Computed values

1. hexagonal AsFeLi [P-62m, no. 189]: DFT-PBE ρ_calc 5.22 g/cc, energy relative to the most stable decomposition products 123 meV per atom, cohesive energy 3.50 eV/atom, electronic DOS g(EF) 0.49 per eV per atom
2. monoclinic Be2Os2ReV3 [C2, no. 5]: DFT-PBE ρ_calc 12.19 g/cc, energy relative to the most stable decomposition products 58 meV per atom, cohesive energy 6.30 eV/atom, electronic DOS g(EF) 0.48 per eV per atom
3. triclinic Cl2NbSe2 [P-1, no. 2]: DFT-PBE ρ_calc 3.84 g/cc, energy relative to the most stable decomposition products 12 meV per atom, cohesive energy 3.99 eV/atom
4. orthorhombic CoCuGa2Mn4 [Pmn2_1, no. 31]: DFT (r2SCAN) ρ_calc 7.42 g/cc, cohesive energy 3.58 eV/atom, electronic DOS g(EF) 0.43 per eV per atom
5. tetragonal CaCo2Sb2 [P4/nmm, no. 129]: DFT-PBE ρ_calc 6.79 g/cc, energy relative to the most stable decomposition products 99 meV per atom, cohesive energy 3.79 eV/atom, electronic DOS g(EF) 0.60 per eV per atom
6. rhombohedral NpCm2O5 [R-3m, no. 166]: DFT (r2SCAN) ρ_calc 11.73 g/cc, energy relative to the most stable decomposition products 9 meV per atom, cohesive energy 6.83 eV/atom
7. cubic Al3CuPt4 [Im-3m, no. 229]: DFT (r2SCAN) ρ_calc 13.61 g/cc, energy relative to the most stable decomposition products 94 meV per atom, cohesive energy 5.51 eV/atom, electronic DOS g(EF) 0.44 per eV per atom
8. hexagonal Al3Ni2PtZr3 [P-62m, no. 189]: DFT (r2SCAN) ρ_calc 7.45 g/cc, cohesive energy 5.56 eV/atom, electronic DOS g(EF) 0.769 per eV per atom
9. orthorhombic Sc7Tl3 [Immm, no. 71]: DFT (r2SCAN) ρ_calc 6.65 g/cc, energy relative to the most stable decomposition products 11 meV per atom, cohesive energy 3.77 eV/atom, electronic DOS g(EF) 0.49 per eV per atom
10. rhombohedral F7Rb3Zn2 [R3m, no. 160]: DFT (r2SCAN) ρ_calc 3.51 g/cc, cohesive energy 3.60 eV/atom
11. rhombohedral InO3Tm [R32, no. 155]: DFT (r2SCAN) ρ_calc 8.29 g/cc, energy relative to the most stable decomposition products 54 meV per atom
12. monoclinic CN2Zn [Cm, no. 8]: r2SCAN+D4 ρ_calc 3.61 g/cc
13. triclinic CoFe3Li3O8 [P1, no. 1]: r2SCAN+U ρ_calc 3.50 g/cc, energy relative to the most stable decomposition products 112 meV per atom
14. monoclinic SbSe6Y3 [C2/m, no. 12]: r2SCAN+rVV10 ρ_calc 4.94 g/cc, energy relative to the most stable decomposition products 54 meV per atom, cohesive energy 4.87 eV/atom
15. rhombohedral HoO2Rb [R-3m, no. 166]: DFT-PBE ρ_calc 6.79 g/cc, energy relative to the most stable decomposition products -76 meV per atom
16. Mn2PdPt [I4/mmm]: DFT (r2SCAN) ρ_calc 11.62 g/cc, energy relative to the most stable decomposition products -11 meV per atom, cohesive energy 4.72 eV/atom, electronic DOS g(EF) 0.10 per eV per atom
17. tetragonal Nb5Sb4 [I4/m, no. 87]: DFT (r2SCAN) ρ_calc 8.18 g/cc, energy relative to the most stable decomposition products -24 meV per atom, cohesive energy 5.07 eV/atom, electronic DOS g(EF) 0.46 per eV per atom; vs measured: density = 8.17 g/cm³
18. LaGdAu [Pnma]: DFT (r2SCAN) ρ_calc 9.47 g/cc, energy relative to the most stable decomposition products 11 meV per atom, cohesive energy 4.40 eV/atom, electronic DOS g(EF) 0.77 per eV per atom
19. cubic CuGeLi [F-43m, no. 216]: DFT (r2SCAN) ρ_calc 5.19 g/cc, energy relative to the most stable decomposition products 178 meV per atom, cohesive energy 3.18 eV/atom, electronic DOS g(EF) 0.40 per eV per atom
20. orthorhombic Cl2MnO [Immm, no. 71]: r2SCAN+rVV10 ρ_calc 3.47 g/cc, cohesive energy 3.58 eV/atom
21. hexagonal AlLuO3 [P6_3/mmc, no. 194]: DFT (r2SCAN) ρ_calc 7.35 g/cc, energy relative to the most stable decomposition products 83 meV per atom, cohesive energy 6.82 eV/atom; vs measured: AlLuO3 (perovskite, Pnma): density = 8.3 g/cm³ (single crystal, Ce-activated)
22. tetragonal CdF4Fe [I4_1, no. 80]: r2SCAN+U ρ_calc 5.41 g/cc, energy relative to the most stable decomposition products 35 meV per atom
23. BaSnSiS4 [Ama2]: DFT-PBE ρ_calc 3.54 g/cc, energy relative to the most stable decomposition products 10 meV per atom, cohesive energy 4.22 eV/atom
24. hexagonal AlBeSc [P-62m, no. 189], no spin: DFT (r2SCAN) ρ_calc 2.77 g/cc, cohesive energy 4.05 eV/atom, electronic DOS g(EF) 0.27 per eV per atom